First-principles data

A Ca atom occupying an Al lattice site paired with a Zr atom occupying an Al lattice site in alpha-Al2O3 [R-3c, #167] (charge -1, spin 1/2, about C3 symmetry, nucleus: Al with 6 O at 1.81 to 2.00 Å, 2.89 Å from the atom with the most spin, mean of 3 alike) was studied in HSE06 (remark: the isotropic part lacks core polarization), where its isotropic component of the aluminum-27 hyperfine interaction equals 6.20 MHz and its b(²⁷Al) = (A∥ − A_iso)/2 equals 0.52 MHz.
Within PBEsol on HSE06 geometries, a Ge atom occupying an Al lattice site paired with a Li atom occupying an Al lattice site in AlN (charge 0, spin 1/2, about Cs symmetry, nucleus: Al with 4 N at 1.87 to 1.90 Å, 1.89 Å from the atom with the most spin) (remark: the isotropic part lacks core polarization) is found to have an isotropic component of the aluminum-27 hyperfine interaction of -19.6 MHz and a b(²⁷Al) = (A∥ − A_iso)/2 of 0.83 MHz.